Simulation summary

clean (2×2)-reconstructed InP(111)A surface, neutral Sb atom on P's site, 1.80 nm² cell by rev-vdW-DF2//r2SCAN+rVV10 (remark: r2SCAN+rVV10 missed its lab check) -> sixth-to-second-layer segregation energy for the fourfold site, negative if favorable -0.28 eV, segregation energy L6 → L2 (3-fold), negative = favourable -0.66 eV, E$_{seg}$(6→4), negative = favourable -0.12 eV